| formula | system | method | remark | ionization potential [eV] |
|---|---|---|---|---|
| In5GaSe6 | sheet | PBEsol | doubtful | 5.90 |
| Sb2SeTe2 | isolated sheet, -1.5% in-plane biaxial strain | PBEsol | doubtful | 5.30 |
| BiSbSe3 | isolated sheet | HSE06 | - | 6.02 |
| WMoSeS2Te | isolated sheet, uniaxial strain of -0.8% parallel to the shortest primitive vector | rSCAN | doubtful | 6.20 |
| ZrSn3S8 | isolated sheet | WC | - | 6.62 |
| calcium dichloride | isolated sheet | HSE06 | - | 9.14 |
| ordered W0.5Mo0.5O3 | isolated sheet, +1.5% in-plane biaxial strain | PBE | doubtful | 8.22 |
| Hf2SSe3 | sheet | MS2 | - | 5.94 |
| TiSSe | isolated sheet, cell parameters taken from MoSSe | HSE06 | doubtful: this k-mesh is coarse for a metal | 6.27 |
| As2Br2ClI3 | sheet | PBE+D3 | doubtful | 6.35 |
| BiSbSTe2 | isolated sheet | HSE06 | - | 5.52 |
| Sn2Ge2P2IBr | isolated sheet, +1.5% in-plane biaxial strain | r2SCAN | doubtful | 5.43 |
| Al2NCl | sheet | HSE06+D3(BJ) | - | 5.99 |
| MoW3S2Se6 | isolated sheet | PBE | doubtful | 5.13 |
| ordered In0.5Ga0.5Se | isolated sheet | PBEsol | doubtful | 5.86 |
| GeBiSbS4 | isolated sheet, +1% in-plane biaxial strain | r²SCAN+rVV10 | doubtful | 5.92 |